Simulation summary

WSn3S3Se5 (#6); DFT-LDA; density of states within about 0.4 eV of the Fermi level: 0.319 states/eV per atom
Mo2WAl3O12 (#12); r²SCAN; density of states within about 0.4 eV of the Fermi level: 0.153 states/eV per atom
LaPd3 (#194); GGA-PBEsol; density of states within about 0.4 eV of the Fermi level: 0.457 states/eV per atom
LiMgPdSn (P-42m); GGA-PBEsol; density of states within about 0.4 eV of the Fermi level: 0.285 states/eV per atom; energy relative to the F-43m order: 52.04 meV/atom